Computed values

K2BaCdAs2 [Pmc21] was studied in r²SCAN with spin-orbit coupling, where its VBM spin splitting (r2SCAN) equals 41 meV, its Rashba spin-orbit coupling strength at the top of the valence band in r2SCAN equals 0.60 eV Å, its fraction of the valence-band-edge spin texture along a single axis (r2SCAN) equals 100 %, its r2SCAN overall share of valence-band-edge spins along a single axis equals 100 % and its CB-edge spin splitting Δ<sub>c</sub> from r2SCAN equals 1 meV. Within r²SCAN with spin-orbit coupling, TlGeI2Cl [Cm] is found to have a VBM spin splitting (r2SCAN) of 2 meV, a Rashba spin-orbit coupling strength at the top of the valence band in r2SCAN of 0.28 eV Å, a fraction of the valence-band-edge spin texture along a single axis (r2SCAN) of 57 %, a r2SCAN overall share of valence-band-edge spins along a single axis of 57 % and a CB-edge spin splitting Δ<sub>c</sub> from r2SCAN of 54 meV. Cd<sub>3</sub>PoSe<sub>2</sub> [Imm2] was studied in r²SCAN with spin-orbit coupling, where its VBM spin splitting (r2SCAN) equals 0.000 meV, its CB-edge spin splitting Δ<sub>c</sub> from r2SCAN equals 2 meV, its CBM Rashba splitting parameter calculated with r²SCAN equals 0.40 eV Å, its proportion of conduction band edge spin polarization along one axis, r2SCAN meta-GGA equals 86 % and its overall single-axis fraction of the CBM spin texture (r2SCAN) equals 86 %.